C-type yttrium(III) oxide, vacancy–vacancy defect pair (V(O)–V(O)), charge +1, spin 1/2, about C2 symmetry, nucleus: O with 4 Y at 2.25 to 2.36 Å, 4.72 Å from the atom with the most spin, mean of 2 alike / r2SCAN on HSE06 geometries (remark: in a test radical the isotropic part was over 25% off the all-electron value) / isotropic ¹⁷O hyperfine constant A_iso: -5.30 MHz / anisotropic ¹⁷O hyperfine coupling constant b (A∥ = a + 2b): -1.37 MHz
α-cristobalite SiO₂(101) at a single-silanol coverage of 4.9 groups/nm², etch step (*O)2SiF2 + PF5(g) → (*O)SiF3 + *OPF4 (PF5 breaking the Si-O back bond; once the site has reacted with 1 HF), 1.63 nm² cell / transition-state theory on HSE06-D3(BJ)//r2SCAN+rVV10 with a ωB97M-V cluster correction (remark: r2SCAN+rVV10 missed its lab check on barriers; a barrierless path may exist) / base-10 logarithm of the reaction rate in s⁻¹ per unoccupied site, starting from the gaseous reactant at 1 Torr and 25 °C: -22.8 / base-10 logarithm of the reaction rate in s⁻¹ per unoccupied site, starting from the gaseous reactant at 1 Torr and 250 °C: -13.5 / base-10 logarithm of the reaction rate in s⁻¹ per unoccupied site, starting from the gaseous reactant at 1 Torr and 600 °C: -8.4 / log10 of the rate constant in s⁻¹ for reaction from the adsorbed state at 25 °C: -16.0 / log10 of the rate constant in s⁻¹ for reaction from the adsorbed state at 250 °C: -5.2 / log10 of the rate constant in s⁻¹ for reaction from the adsorbed state at 600 °C: 0.6